Computed values

Q: What does r²SCAN + T-matrix and Boltzmann transport give for a Ce atom occupying a Zn lattice site in rhombohedral indium gallium zinc oxide (R3m) (ordered model, charge +2, no free-carrier scattering, 1e20 defects/cm³) (remark: this method missed its lab check on dopants that give free carriers; the real, disordered material conducts heat much less well)?
A: The average defect scattering rate of 0.5 THz phonons from mass contrast alone is 0.0073 ns⁻¹, the average defect scattering rate of 1 THz phonons from mass contrast alone is 0.15 ns⁻¹, the average defect scattering rate of 1.5 THz phonons from mass contrast alone is 1.2 ns⁻¹, the average defect scattering rate of 2 THz phonons from mass contrast alone is 7.9 ns⁻¹, the average defect scattering rate of 3 THz phonons from mass contrast alone is 39 ns⁻¹ and the average defect scattering rate of 4 THz phonons from mass contrast alone is 41 ns⁻¹.